formula & system & method & remark & quadrupole coupling C_Q of ¹¹⁵In [MHz] \\
\hline
amorphous InGaZnO4 of low density (5.24 g/cm³) & In atom (bonded to 6 O; 3.83 Å from the defect) (the higher in coupling of 2 such) at an O vacancy holding one H (charge +1; as H on metal; the missing O was bonded to 2 In and 1 Zn; nearest metals In at 2.0 Å, In at 2.1 Å, Zn at 2.2 Å, Zn at 3.1 Å and Ga at 3.2 Å) & LAK on r²SCAN geometries & such values missed their lab check, which had only other elements; a learned potential made the glass & 65 \\